Computed values

Compound  Space group  Case  Functional  Result
A-Gd2O3  -  Hf at the Gd position (Hf(Gd)), 1 in 12  DFT (PBEsol)  cell parameter a 3.687 Å; c-axis lattice parameter 5.822 Å; mean distance between the dopant and its 7 nearest neighbours 2.201 Å; atomic volume change ΔΩ/Ω0 -1.049 %
Hf5TiSi6  C2  -  PBEsol+DMFT  maximum long-time d-shell magnetic moment in the paramagnetic phase 0.079 Bohr magnetons; highest instantaneous on-site magnetic moment of the d electrons 1.626 Bohr magnetons; m*/m_band 1.037
IrSbP  P21/c  (010) face, 12.3 Å film  DFT (PBEsol)  E_vac − E_VBM 4.94 eV
CrAlF6  P-31c  -  r2SCAN meta-GGA  cell parameter a 4.728 Å; c-axis lattice parameter 8.717 Å